Computed values

| Formula | Symmetry | Case | Theory | Remark | Result | expt. |
|---|---|---|---|---|---|---|
| NbWS3Se | P3m1 | neutral Nb vacancy, 24-atom cell | optB88-vdW | - | electronic DOS in a window of about ±0.4 eV centered on the Fermi energy 0.312 states/eV per atom | - |
| TiMo2CrB4 | Amm2 | neutral Mo vacancy, 24-atom cell | DFT (r2SCAN) | - | electronic DOS in a window of about ±0.4 eV centered on the Fermi energy 0.435 states/eV per atom | - |
| hexagonal Ca$_{3}$Hg$_{3}$As$_{2}$P | P-62m, hexagonal | - | PBE+D3 | - | electronic DOS in a window of about ±0.4 eV centered on the Fermi energy 0.383 states/eV per atom | - |
| rhombohedral CoNiSi$_{4}$ | R-3m, rhombohedral | - | DFT (LDA) | - | electronic DOS in a window of about ±0.4 eV centered on the Fermi energy 0.193 states/eV per atom | - |
| simple cubic Ge | - | - | DFT-PBE | - | electronic DOS in a window of about ±0.4 eV centered on the Fermi energy 0.504 states/eV per atom; G$_{VRH}$ 23.65 GPa; E$_{VRH}$ 63.69 GPa; C$_{11}$ 148.4 GPa; C$_{12}$ 29.66 GPa; C$_{44}$ 11.32 GPa | Ge (Fd-3m): shear modulus 52 GPa (300 K, sqrt(C44(C11-C12)/2) from single-crystal constants), Young's modulus 141 GPa (single crystal) |
| orthorhombic MgAlB$_{4}$ | Immm, orthorhombic | substitutional Hg impurity at the Al site, 1 in 4 | LAK | - | electronic DOS in a window of about ±0.4 eV centered on the Fermi energy 0.150 states/eV per atom | - |
| monoclinic Si$_{6}$C$_{5}$Ge | Cm, monoclinic | substitutional Ga impurity at the Si site (site 2 of 6), 5.56% Ga | DFT-PBE | - | electronic DOS in a window of about ±0.4 eV centered on the Fermi energy 0.073 states/eV per atom | - |
| rhombohedral InAg$_{3}$O$_{2}$ | R-3m, rhombohedral | substitutional Hg impurity at the In site, 1 in 4 | DFT-PBE | - | electronic DOS in a window of about ±0.4 eV centered on the Fermi energy 0.124 states/eV per atom | - |
| hexagonal ReB2 | P63/mmc | neutral Re vacancy, 24-atom cell | DFT (LDA) | - | electronic DOS in a window of about ±0.4 eV centered on the Fermi energy 0.361 states/eV per atom | - |
| Heusler Co$_{2}$MnSi | - | - | DFT-PBEsol | - | electronic DOS in a window of about ±0.4 eV centered on the Fermi energy 0.382 states/eV per atom; largest local magnetic moment (spin contribution) 2.832 μB | ordered moment 3.6 μB (L21, for Mn) |
| trigonal TiSnS$_{2}$Te$_{2}$ | P3m1, trigonal | substitutional P impurity at the S site (next to 3 Sn), 1 in 8 | r²SCAN+D3(BJ) | - | electronic DOS in a window of about ±0.4 eV centered on the Fermi energy 0.331 states/eV per atom | - |
| triclinic Hf$_{3}$Zr$_{3}$C$_{2}$N$_{2}$ | P1, triclinic | neutral N self-interstitial, 30-atom cell | vdW-DF2 | - | electronic DOS in a window of about ±0.4 eV centered on the Fermi energy 0.388 states/eV per atom | - |
| rhombohedral HfSn$_{3}$Se$_{8}$ | R-3m, rhombohedral | substitutional P impurity at the Se site (next to 3 Sn), 1 in 16 | DFT-PBEsol | doubtful | electronic DOS in a window of about ±0.4 eV centered on the Fermi energy 0.303 states/eV per atom | - |
| rhombohedral Au$_{2}$In$_{3}$Sn | R3m, rhombohedral | neutral Au-on-In antisite (site 1 of 3), 24-atom cell | DFT-PBEsol | - | electronic DOS in a window of about ±0.4 eV centered on the Fermi energy 0.352 states/eV per atom | - |
| monoclinic TiPt$_{3}$Si$_{4}$ | Pm, monoclinic | neutral Pt vacancy defect (site 1 of 3), 32-atom cell | DFT-PBEsol | - | electronic DOS in a window of about ±0.4 eV centered on the Fermi energy 0.498 states/eV per atom | - |
| trigonal Nb$_{2}$Se$_{3}$Te | P3m1, trigonal | under +1% of biaxial strain in the (0001) plane | PBE+D3(BJ) | doubtful | electronic DOS in a window of about ±0.4 eV centered on the Fermi energy 0.733 states/eV per atom | - |
| hexagonal HfWN$_{2}$ | P-6m2, hexagonal | substitutional Zr impurity at the Hf site, 11.1% Zr | DFT-PBE | - | electronic DOS in a window of about ±0.4 eV centered on the Fermi energy 0.180 states/eV per atom | - |
| monoclinic Li$_{3}$Mo$_{2}$AlO$_{6}$ | C2/m, monoclinic | - | DFT-PBE | - | electronic DOS in a window of about ±0.4 eV centered on the Fermi energy 0.077 states/eV per atom | - |
| AlBSb2 | R3m | neutral B vacancy, 28-atom cell | DFT (r2SCAN) | doubtful | electronic DOS in a window of about ±0.4 eV centered on the Fermi energy 0.162 states/eV per atom | - |
| trigonal PdTeSe | P3m1, trigonal | neutral Pd vacancy defect, 27-atom cell | WC | - | electronic DOS in a window of about ±0.4 eV centered on the Fermi energy 0.442 states/eV per atom | - |
| rhombohedral TiTaC$_{2}$ | R-3m, rhombohedral | neutral Ti vacancy defect, 28-atom cell | DFT-PBEsol | - | electronic DOS in a window of about ±0.4 eV centered on the Fermi energy 0.244 states/eV per atom | - |
| trigonal GeSi$_{2}$C$_{2}$Sn | P3m1, trigonal | substitutional Al impurity at the Si site (site 2 of 4), 1 in 12 | DFT-PBEsol | - | electronic DOS in a window of about ±0.4 eV centered on the Fermi energy 0.140 states/eV per atom | - |
| cubic Hf$_{3}$ZrC$_{4}$ | Pm-3m, cubic | - | DFT-PBE | - | electronic DOS in a window of about ±0.4 eV centered on the Fermi energy 0.149 states/eV per atom | - |
| tetragonal MgHg$_{2}$ | I4/mmm, tetragonal | neutral H interstitial defect, 27-atom cell | DFT-PBE | - | electronic DOS in a window of about ±0.4 eV centered on the Fermi energy 0.325 states/eV per atom | - |